First-principles data

Formula; Case; Method; Remark; Result
the gas-phase reaction PtBr3 → PtBr2 + Br; -; ωB97M-V//PBE0-D3(BJ) in PySCF; "not checked against measurements; spin-orbit coupling is treated only roughly"; bond dissociation enthalpy at 298 K 134.1 kJ mol⁻¹
gas-phase reaction RhCp(vtms)(CO) → RhCp(vtms) + CO; vtms: vinyltrimethylsilane; PBE0-D3(BJ); not checked against measurements; "bond dissociation enthalpy at 298 K 180.8 kJ mol⁻¹; reaction entropy at 298 K and 1 bar 147 J/(mol K)"